First-principles data

r²SCAN predicts that a Ge dangling bond (backed by three Si) with added Cl near the interface of SiO2 on relaxed Si0.75Ge0.25(001) (0.6 Å into the Si0.75Ge0.25 from interface 2) (remark: one site in one model; shallow levels aren't counted; a lower structure may be missing) has a stable charge from the valence band maximum to the conduction band minimum of Si₀.₇₅Ge₀.₂₅ of 0.00 e.

HSE06 gives B on Si's site near the interface of pseudomorphic Si0.75Ge0.25 on Si(001) (2.0 Å into the Si from interface 1, at a site bonded to 4 Si) (remark: one site in one model; shallow levels aren't counted) a stable charge from the valence band maximum to the conduction band minimum of Si₀.₇₅Ge₀.₂₅ of -1 e.

HISS predicts that a Ge vacancy near the interface of HfO2/SiO2 on Si0.75Ge0.25(001) strained to Si (1.7 Å into the Si0.75Ge0.25 from interface 4, the lower (001) face of Si0.75Ge0.25 against SiO2, at a site bonded to 4 Si) (remark: one site in one model; shallow levels aren't counted; includes a wider rearrangement of the stack; the defect moves or rebonds away from this site) has a stable charge from the valence band maximum to the conduction band minimum of Si₀.₇₅Ge₀.₂₅ of 0.00 e.